At the ωB97M-V/SMD//B3LYP-D4 with 12 explicit outer waters level, [BaBr(H2O)8]⁺(aq) (capped square antiprismatic, singlet) shows a total intrinsic atomic orbital charge on the outer waters of 0.31 e. According to DFT-r2SCAN, a Ga atom (bonded to 4 O; 2.89 Å from the defect) at an O vacancy (charge +2; the missing O was bonded to 3 Ga; nearest metals Ga at 2.0 Å, Ga at 2.1 Å, Ga at 2.7 Å, Ga at 2.9 Å and Ga at 3.3 Å) in amorphous gallium-zinc oxide (5:1 Ga:Zn) (remark: not checked against measurements; a learned potential made the glass; includes a lasting rearrangement of the glass; without the cell's charged background, about 0.2 eV higher per unit of positive charge; with the core hole its sign may differ) has an initial-state Ga 1s binding-energy shift (relative to its element's mean in the defect-free film) of 0.02 eV and an initial-state Ga 1s binding-energy shift (relative to the same atom without the defect) of -0.13 eV. At the DFT-PBEsol level, a 4-atom In cluster on monolayer MoTe2 (unreacted with the surface) (remark: the same calculation in r2SCAN+rVV10 missed its lab check) shows an energy of the heaped or upright form less the flat-lying form of 0.53 eV. At the LAK on r²SCAN geometries level, AlSb (space group F-43m) doped with C to 1.1×10²¹ cm⁻³ (6.25% substitution of Al) (neutral dopant repeated periodically, cell clamped at the dopant-free r2SCAN+rVV10 lattice, SO coupling ignored) (remark: not checked against measurements) shows a theoretical mean energy of the minority-spin impurity band in the gap (above the valence band edge) of 1.00 eV, a theoretical bottom of the minority-spin impurity band in the gap (above the valence band edge) of 0.59 eV, a theoretical top of the minority-spin impurity band in the gap (above the valence band edge) of 1.12 eV, a filling of the minority-spin impurity band in the gap of 6 %, a share on C of the minority-spin impurity band in the gap of 16 % and a share on C's neighbors of the minority-spin impurity band in the gap of 49 %. According to RPBE//rev-vdW-DF2, the reaction AlH3(N(CH3)3)* → AlH2(N(CH3)3)* + H* on Ru(0001) precovered with 3.1 Me-amd per nm² (1.59 nm² cell, Me-amd: N,N'-dimethylacetamidinate) has an energy of the transition state relative to the gas-phase reactant of 0.51 eV. At the r²SCAN on HSE06 geometries level, a Hf substitutional on Ga in GaP (charge -1, spin 1, about C3v symmetry, nucleus: Ga with 4 P at 2.34 to 2.37 Å, 3.89 Å from the atom with the most spin, mean of 6 alike) (remark: the isotropic part lacks core polarization; in a test radical the isotropic part was over 25% off the all-electron value) shows an isotropic ⁶⁹Ga hyperfine coupling a of 158 MHz and an axial ⁶⁹Ga hyperfine coupling b (A∥ = a + 2b) of 2.28 MHz. According to harmonic transition-state theory on r²SCAN+rVV10//rev-vdW-DF2, the dissociation of adsorbed CH3OH into adsorbed CH2OH and H on Rh(211) with 1.7 preadsorbed Cp ligands per nm² (periodic surface cell of 1.78 square nanometres) (remark: the same calculation in rev-vdW-DF2 missed its lab check on clean surfaces' barriers; the search may have missed a lower arrangement of the layer; the slab's lower magnetic state isn't used) has a log10 of the forward rate constant in s⁻¹ (200 °C) of 8.7, a log10 of the forward rate constant in s⁻¹ (300 °C) of 9.3, a log10 of the forward rate constant in s⁻¹ (400 °C) of 9.7 and a log10 of the backward rate constant in s⁻¹ (300 °C, per site at unit coverages) of 4.5. According to r²SCAN on r²SCAN+rVV10 geometries, an O atom (in OH; bonded to H, and to 3 Ag of the surface) of the adsorbed product of the step H2O → OH* + H* (H2O dissociates at a bond to H) on pristine Ag(111) (adsorbed at an areal density of 0.87/nm²) (remark: the product may have lower forms) has a Bader charge of O (ground state) of -1.23 e, a Bader charge of O (with the core hole, counting its charge) of -0.84 e and an adsorbate's gain of Bader electrons with the core hole (which overstates the charge transfer) of 0.44. According to r²SCAN ΔSCF on HSE06 geometries, an added O atom (bonded to 1 H at 0.96 Å and 1 C at 1.40 Å with an angle of 110°; 0.5 Å into the amorphous SiO2 from the interface at the Si face (0001) of 4H-SiC) at a regular C-C bond with added O (charge 0; 0.5 Å into the 4H-SiC from the interface at the Si face (0001) of 4H-SiC) in a stack of SiO2 on the polar faces of 4H-SiC (model 4) (remark: atoms' shifts narrowly missed their lab check; one small model of the interface; a bond of the stack has broken; the named bond stays whole, and another breaks) has a core-level O 1s binding-energy shift (relative to the mean line inside the amorphous SiO2 without the defect) of -0.36 eV. According to harmonic transition-state theory on optB88-vdW//rev-vdW-DF2, the reaction SiCl2N(C(CH3)(NCH3))(CH3)* → Me-amd* + SiCl2* on Co/Si-terminated CoSi2(110) (Me-amd: N,N'-dimethylacetamidinate) (remark: the same calculation in rev-vdW-DF2 missed its lab check on barriers) has a log10 of the forward rate constant in s⁻¹ (200 °C) of 12.0, a log10 of the forward rate constant in s⁻¹ (300 °C) of 12.3, a log10 of the forward rate constant in s⁻¹ (400 °C) of 12.6 and a log10 of the backward rate constant in s⁻¹ (300 °C, per site at unit coverages) of 9.3. At the dielectric-dependent r²SCAN hybrid on r²SCAN geometries level, O on S's site at the Zn core of the 30° Shockley partial in ZnS (F-43m) (Burgers vector 1/6⟨112⟩, line along ⟨110⟩, glide plane (111), core structure: glide set, unreconstructed, one defect per 15.2 Å of line) (remark: the same calculation in r2SCAN missed its lab check in Si) shows a binding energy to the dislocation (positive if they attract, charge 0) of 0.33 eV. According to harmonic transition-state theory on r²SCAN+rVV10//rev-vdW-DF2, the reaction Ni(tmeda)* → Ni* + tmeda* on Si-terminated NiSi2(111) precovered with 15.6 Ni per nm² (1.15 nm² cell, tmeda: tetramethylethylenediamine) (remark: the same calculation in rev-vdW-DF2 missed its lab check on clean surfaces' barriers; the barrier may be too high, as the path starts above the reactants' lowest state; the saddle has no imaginary mode on a rigid slab; the program warned about an electronic state) has a log10 of the forward rate constant in s⁻¹ (200 °C) of 4.9, a log10 of the forward rate constant in s⁻¹ (300 °C) of 6.1, a log10 of the forward rate constant in s⁻¹ (400 °C) of 6.9 and a log10 of the backward rate constant in s⁻¹ (300 °C, per site at unit coverages) of 6.5. At the DFT-HSE06 level, germanium dangling bond with two Ge neighbors and one O neighbor, near the interface between Ge(001) and HfO2 (0.4 Å into the Ge from interface 2, the lower (001) face of Ge against HfO2, total charge 0, reaction: Ge-H → bare Ge + H on a nearby anion) (remark: one path at one site in one model; not checked against measurements) shows a forward barrier of 0.22 eV, a reverse barrier of 1.10 eV and a reaction energy (final less initial state) of -0.88 eV. At the DFT-HSE06 level, C on Al's site next to Si on Al's site in α-Al2O3 (R-3c) (charge +1, spin 1/2, about C3 symmetry, nucleus: Si with 6 O at 1.77 to 1.87 Å, part of the defect, 3.58 Å from the atom with the most spin) shows a net spin on the atom (in its Voronoi cell) of 0.000 electrons. According to PBEsol on HSE06 geometries, Os on Ga's site in wurtzite GaN (P63mc) (charge +2, spin 1/2, about Cs symmetry, nucleus: Ga with 4 N at 1.92 to 2.01 Å, 3.19 Å from the atom with the most spin) has a quadrupole coupling eQVzz/h of ⁶⁹Ga of 20.7 MHz and a net spin on the atom (in its Voronoi cell) of -0.001 electrons. At the DD-PBE0 on HSE06 geometries level, Zn on Ge's site in rutile GeO2 (P42/mnm) (charge 0, spin 1, about Cs symmetry, nucleus: Zn with 6 O at 1.94 to 2.09 Å, part of the defect, 2.09 Å from the atom with the most spin) (remark: the isotropic part lacks core polarization) shows an isotropic ⁶⁷Zn hyperfine coupling a of -32.5 MHz and an axial ⁶⁷Zn hyperfine coupling b (A∥ = a + 2b) of 10.8 MHz.